{"compound": "8-layer 3R-MoS2 (AbA BcB CaC AbA BcB CaC AbA BcB)", "system": "stacking written from the bottom layer up, anion sites capitalized", "method": "rev-vdW-DF2", "remark": "not checked against measurements; this method probably binds layers somewhat too strongly", "interlayer binding energy (per interface) [meV/Å²]": 22.67}
{"compound": "stack of MoS2, WS2 and WS2 (bottom to top) in AbA BcB CbC stacking", "system": "site order bottom to top, uppercase = anion, coherently strained layers", "method": "rev-vdW-DF2", "remark": "not checked against measurements; this method probably binds layers somewhat too strongly", "interlayer binding energy (per interface) [meV/Å²]": 22.60}
{"compound": "a bilayer of HfSSe (Se-Hf-S from the bottom) on HfSe2 sliding from AbC AcB to AbC BaC stacking", "system": "sites lettered from the bottom, anions in capitals, strained to a common lattice", "method": "LDA", "remark": "not checked against measurements; rough, as the gap is nearly or fully closed; the LDA lacks long-range dispersion", "interlayer binding energy (in AbC AcB stacking) [meV/Å²]": 11.97}
{"compound": "6-layer stack of BN in Ab Bc Ca Ab Ca Bc stacking", "system": "stacking written from the bottom layer up, anion sites capitalized", "method": "optB86b-vdW", "remark": "not checked against measurements; this method probably binds layers somewhat too strongly", "interlayer binding energy (per interface) [meV/Å²]": 25.64}